Computed values

When OsY3Zn2 (P4/mmm) is calculated with hybrid DFT (HSE06), the elastic constant C33 is 95.76 GPa, the elastic constant C44 is 55.51 GPa, the ν_H is 0.254, the polycrystalline longitudinal sound velocity is 4.303 km s⁻¹, the polycrystalline shear wave velocity is 2.470 km s⁻¹ and the Debye temperature Θ_D from the average sound velocity is 291.7 K.